DFT results

[vdW-DF2] FeCo2 [R3m], +3% biaxial strain in the (10-10) plane, other dimensions held: total magnetic moment per atom = 2.0 μB/atom
[DFT-r2SCAN] MnFe₂Pd₃ [P2/m], in the MnFe₂Ni₃ lattice: total magnetic moment per atom = 1.8 μB/atom
[rSCAN] MnTiPSb [P3m1], at p = 2 GPa: total magnetic moment per atom = 0.8 μB/atom
[DFT-PBE] VNbO₄ [Cmmm], +1% biaxial (100) strain at constant perpendicular cell length: total magnetic moment per atom = 0.3 μB/atom